At the PBEsol level, Pd2GaS3 (Cm, #8) shows a DOS within ~0.4 eV of E_F of 0.340 states/eV per atom.
According to MS-PBEl, Cr_Nb in A15 Nb3Pt (Pm-3n, #223) (1/24 substitution) has a DOS within ~0.4 eV of E_F of 1.018 states/eV per atom, a spin polarization around the Fermi energy of 3.00 %, a total magnetic moment per cell of 3.256 Bohr magnetons and a max. atomic spin moment m_s of 2.766 Bohr magnetons.